Formula; Space group; System; Method; Remark; Result
Cu4SiAsSe4; I-4; -; r2SCAN, for the best-conducting or the mean polarisation; above a zero of ε1 at 1.16 eV that is too damped to count; lowest plasmon energy ħω_p (highest-conductivity or averaged polarization) 17.08 eV
KBa3O2; Pmmn; -; r2SCAN, for the best-conducting or the mean polarisation; -; lowest plasmon energy ħω_p (highest-conductivity or averaged polarization) 2.52 eV
SrMg3Ga2; P6/mmm; -; r2SCAN, for the best-conducting or the mean polarisation; -; lowest plasmon energy ħω_p (highest-conductivity or averaged polarization) 11.38 eV
NaSrCa2Nb4O12; Pmmn; -; r2SCAN, for the best-conducting or the mean polarisation; -; lowest plasmon energy ħω_p (highest-conductivity or averaged polarization) 2.00 eV
YScTe2; R-3m; -; r2SCAN, for the best-conducting or the mean polarisation; above a zero of ε1 at 2.19 eV that is too damped to count; lowest plasmon energy ħω_p (highest-conductivity or averaged polarization) 16.15 eV
CaLu3CO3; I4_132; -; r2SCAN, for the best-conducting or the mean polarisation; -; lowest plasmon energy ħω_p (highest-conductivity or averaged polarization) 1.85 eV
Y7Cu2P3S5; P3m1; -; r2SCAN, for the best-conducting or the mean polarisation; above a zero of ε1 at 1.60 eV that is too damped to count; lowest plasmon energy ħω_p (highest-conductivity or averaged polarization) 17.57 eV
PoTe; Fm-3m; -; r2SCAN+rVV10, for the best-conducting or the mean polarisation; -; lowest plasmon energy ħω_p (highest-conductivity or averaged polarization) 5.42 eV
Sc3As2S; Immm; -; r2SCAN+rVV10, for the best-conducting or the mean polarisation; -; lowest plasmon energy ħω_p (highest-conductivity or averaged polarization) 1.16 eV
Mg2HfZr3N6; C2; -; r2SCAN, for the best-conducting or the mean polarisation; -; lowest plasmon energy ħω_p (highest-conductivity or averaged polarization) 1.91 eV
rock-salt ThN; Fm-3m; wavelength: 633, thickness: 10; r2SCAN, for the best-conducting or the mean polarisation; -; "lowest plasmon energy ħω_p (highest-conductivity or averaged polarization) 2.72 eV; ħω at interband Im ε = 1 (best-conducting or mean polarization) 1.28 eV"
LaScTe6; Pmmn; -; r2SCAN+rVV10, for the best-conducting or the mean polarisation; above a zero of ε1 at 3.00 eV that is too damped to count; lowest plasmon energy ħω_p (highest-conductivity or averaged polarization) 15.98 eV
Sr4La5C18; C2/m; -; r2SCAN, for the best-conducting or the mean polarisation; -; lowest plasmon energy ħω_p (highest-conductivity or averaged polarization) 1.96 eV
Y9Sn4Se10; C2/m; -; r2SCAN, for the best-conducting or the mean polarisation; above a zero of ε1 at 1.20 eV that is too damped to count; lowest plasmon energy ħω_p (highest-conductivity or averaged polarization) 16.14 eV
CaY7Bi2Se6; Fm-3m; -; r2SCAN+rVV10, for the best-conducting or the mean polarisation; -; lowest plasmon energy ħω_p (highest-conductivity or averaged polarization) 1.82 eV
PtIn2; Fm-3m; -; r2SCAN, for the best-conducting or the mean polarisation; above a zero of ε1 at 2.61 eV that is too damped to count; lowest plasmon energy ħω_p (highest-conductivity or averaged polarization) 12.91 eV